First-principles data

According to harmonic transition-state theory on rev-vdW-DF2, the reaction MoO2I2* → MoOI2* + O* on Mo(110) (remark: this method missed its lab check on barriers; it probably has a faster way to split) has a log10(k_1/s⁻¹), forward step, T = 200 °C of 8.5, a log10(k_1/s⁻¹), forward step, T = 300 °C of 9.2, a log10(k_1/s⁻¹), forward step, T = 400 °C of 9.8, a log10 of the backward rate constant in site⁻¹ s⁻¹ at 300 °C and unit coverages of 6.5 and a log₁₀ of the surface reaction probability per collision from the gas phase at 300 °C of 0.0.
At the harmonic transition-state theory on r2SCAN+rVV10//rev-vdW-DF2 level, the elementary step CH₃C(C)C(CH₂)(CH₃)O* + * → CH₃C(C)C(CH)(CH₃)O* + H* on Ru(0001) (remark: the same calculation in rev-vdW-DF2 missed its lab check on barriers) shows a log10(k_1/s⁻¹), forward step, T = 200 °C of 7.6, a log10(k_1/s⁻¹), forward step, T = 300 °C of 8.6, a log10(k_1/s⁻¹), forward step, T = 400 °C of 9.3 and a log10 of the backward rate constant in site⁻¹ s⁻¹ at 300 °C and unit coverages of 6.5.